First-principles data

Si<sub>0.5</sub>Se<sub>0.5</sub> glass / r2SCAN+rVV10 (remark: a learned potential made the glass) / density d 3.23 g/cm3